At the HSE06-D3(BJ)//r2SCAN+rVV10 level, the reaction [C6H5O]* + Ru(EtCp)2 → EtCp* + [C6H5O]Ru(EtCp) (Ru(EtCp)2 = bis(ethylcyclopentadienyl)ruthenium) at a full inhibitor layer of phenol (bound by phenol → C6H5O* + H*; 1.7 per nm²) on amorphous Si<sub>3</sub>N<sub>4</sub> film surface with NH<sub>2</sub> and NH site densities of 4.3 and 4.3 nm⁻², respectively (1.16 nm² periodic slab model) (remark: not checked against measurements; from a constrained structure, not a true saddle; its edge-sharing tetrahedra may be unusually reactive; one patch of a glass that a learned potential made; the slab has a lower form) shows a ΔE<sub>TS</sub> (vs. separated reactants) of 4.77 eV and an E<sub>TS</sub> − E<sub>IS</sub>, with the adsorbed state as initial state (IS) of 5.97 eV.
At the optB88-vdW//r2SCAN+rVV10 level, the reaction HfCp(OMe)3 → Hf(C5H5)(OMe)2* + OMe* (HfCp(OMe)3 = (cyclopentadienyl)trimethoxohafnium) at a full inhibitor layer of butanethiol (bound by BuSH → C4H9S* + ½ H2; 6.1 per nm²), less one molecule per cell, on clean copper (111) surface (1.48 nm² periodic slab model) (remark: not checked against measurements; the inhibitors move aside, over an unknown barrier) shows a ΔE<sub>TS</sub> (vs. separated reactants) of 1.97 eV, an E<sub>TS</sub> − E<sub>IS</sub>, with the adsorbed state as initial state (IS) of 3.03 eV and a ΔE‡ shift of the TS level by the inhibitor (inhibited − uninhibited, best site on each) of 2.33 eV.
At the rev-vdW-DF2//r2SCAN+rVV10 level, the reaction MoF6 → MoF6* (between the inhibitors) at a full inhibitor layer of ethanol (bound by EtOH → C2H5O* + ½ H2; 6.7 per nm²) on clean tungsten (110) surface (1.48 nm² periodic slab model) (remark: not checked against measurements; the top may be a constrained point on the way into the layer) shows a ΔE<sub>TS</sub> (vs. separated reactants) of -0.56 eV.
At the HSE06-D3(BJ)//r2SCAN+rVV10 level, the reaction O-H* + MoO2Cl2 → O-MoO2Cl* + HCl at a full inhibitor layer of bis(dimethylamino)dimethylsilane (bound by SiMe2(NMe2)2 + H* → SiC4H12N* + C2H7N; 1.7 per nm²) on amorphous HfO<sub>2</sub> film surface with an areal OH density of 6.7/nm² (1.19 nm² periodic slab model) (remark: not checked against measurements; a structure isn't fully relaxed; from a constrained structure, not a true saddle; one patch of a glass that a learned potential made) shows a ΔE<sub>TS</sub> (vs. separated reactants) of -0.96 eV, an E<sub>TS</sub> − E<sub>IS</sub>, with the adsorbed state as initial state (IS) of 0.77 eV and a ΔE‡ shift of the TS level by the inhibitor (inhibited − uninhibited, best site on each) of 0.19 eV.
At the r2SCAN+rVV10 level, the reaction [C4H9S]* + TiI4 → I* + [C4H9S]TiI3 at a full inhibitor layer of butanethiol (bound by BuSH → C4H9S* + ½ H2; 5.6 per nm²) on clean TiN(100) (1.78 nm² periodic slab model) (remark: not checked against measurements; its electronic state is in doubt; the reference layer relaxed to a lower form; the top may be a constrained point on the way into the layer) shows a ΔE<sub>TS</sub> (vs. separated reactants) of 3.22 eV.
According to r2SCAN+rVV10, the reaction O-H* + Cu(dmap)2 → O-Cu(dmap)* + Hdmap (Cu(dmap)2 = bis(1-dimethylamino-2-propoxo)copper) at a full inhibitor layer of (dimethylamino)trimethylsilane (bound by SiMe3(NMe2) + H* → SiC3H9* + C2H7N; 0.7 per nm²) on methylated amorphous SiO<sub>2</sub> as a model for SiOCH, with 2.8 Si–CH<sub>3</sub> nm⁻² and 1.4 OH nm⁻² (1.45 nm² periodic slab model) (remark: not checked against measurements; one patch of a glass that a learned potential made; the slab may have a lower form) has a ΔE<sub>TS</sub> (vs. separated reactants) of -0.28 eV, an E<sub>TS</sub> − E<sub>IS</sub>, with the adsorbed state as initial state (IS) of 0.60 eV, a ΔE‡ shift of the TS level by the inhibitor (inhibited − uninhibited, best site on each) of 0.71 eV, a ΔE<sub>r</sub> for forming the adsorbed products from the non-interacting reactants of -0.54 eV and an overall reaction energy, separated reactants to separated products of 0.72 eV.
According to r2SCAN+rVV10, the reaction Ta(NtBu)(NMe2)3 → Ta(NtBu)(NMe2)2* + NMe2* (Ta(NtBu)(NMe2)3 = (tert-butylimido)tris(dimethylamido)tantalum) at a full inhibitor layer of butanethiol (bound by BuSH → C4H9S* + ½ H2; 5.9 per nm²), less one molecule per cell, on clean molybdenum (110) surface (1.54 nm² periodic slab model) (remark: not checked against measurements; from a constrained structure, not a true saddle; the inhibitors move aside, over an unknown barrier) has a ΔE<sub>TS</sub> (vs. separated reactants) of 5.46 eV and a ΔE‡ shift of the TS level by the inhibitor (inhibited − uninhibited, best site on each) of 9.34 eV.
According to rev-vdW-DF2//r2SCAN+rVV10, the reaction CCTBA → C12H9Co2O6* + H* (by C-H scission; CCTBA = dicobalt hexacarbonyl tert-butylacetylene) at a full inhibitor layer of aniline (bound by aniline → C6H6N* + ½ H2; 1.9 per nm²), less one molecule per cell, on clean ruthenium (0001) surface (1.57 nm² periodic slab model) (remark: not checked against measurements) has a ΔE<sub>TS</sub> (vs. separated reactants) of -6.44 eV, an E<sub>TS</sub> − E<sub>IS</sub>, with the adsorbed state as initial state (IS) of 0.11 eV, a ΔE‡ shift of the TS level by the inhibitor (inhibited − uninhibited, best site on each) of -0.32 eV and a ΔE<sub>r</sub> for forming the adsorbed products from the non-interacting reactants of -7.11 eV.